{"compound": "Cu3Ni4", "space_group": "I4/mmm", "system": "-1.5% equibiaxial strain in (001)", "method": "PBEsol+DMFT", "largest lasting moment of a d shell in the paramagnet [μB]": 0.278, "largest instantaneous moment of a d shell [μB]": 1.012, "mass enhancement of the quasiparticles": 2.085}
{"compound": "In4SSeTe2", "space_group": "R3m", "method": "rVV10", "formation energy [eV/atom]": -0.4}
{"compound": "Fe2Ge2Y", "space_group": "I4/mmm", "system": "in the YPt2Ge2 lattice", "method": "hybrid DFT (HSE06)", "net magnetic moment [μB/atom]": 1.2}
{"compound": "C12H24MnN6O2S4", "space_group": "P21/c", "system": "at 4 GPa", "method": "rVV10", "remark": "doubtful: the cell isn't fully relaxed; without LO-TO splitting", "highest zone-center phonon frequency [cm-1]": 3381}